Compound & Space group & Method & Remark & ΔE$_f$ [eV per atom] \\
\hline
orthorhombic Mn$_2$CoB$_2$ (manganese cobalt boride) & Cmmm & r²SCAN & doubtful: it includes the strain energy of another functional's geometry & -0.3 \\